{"formula": "orthorhombic KHo2CuSe4", "sg": "Cmcm", "xc": "r2SCAN meta-GGA", "formation energy [eV per atom]": -1.76}
{"formula": "ZrB12", "sg": "Fm-3m", "xc": "DFT (PBE)", "formation energy [eV per atom]": -0.22}
{"formula": "BaRh3Pb2", "sg": "P6mm", "case": "no spin", "xc": "r2SCAN meta-GGA", "density [g/cm³]": 10.68, "cohesive energy [eV/atom]": 4.31, "states at Fermi level [per eV per atom]": 0.44}
{"formula": "VBO3", "sg": "C2/m", "xc": "DFT (PBE)", "density [g/cm³]": 4.55, "energy above competing phases [meV/atom]": 88, "cohesive energy [eV/atom]": 6.44}
{"formula": "cubic Cu3Ru4O12", "sg": "Im-3", "case": "spin-restricted", "xc": "r2SCAN meta-GGA", "volume [Å³ per atom]": 10.3}
{"formula": "orthorhombic BaZnOS", "sg": "Cmcm", "xc": "r2SCAN meta-GGA", "formation energy [eV per atom]": -2.06}
{"formula": "monoclinic P4O2S6", "sg": "C2/c", "xc": "r²SCAN+D4", "calculated least direct gap [eV]": 2.88}
{"formula": "tetragonal LaInBr4", "sg": "I41/amd", "xc": "optB86b-vdW", "formation energy [eV per atom]": -1.54}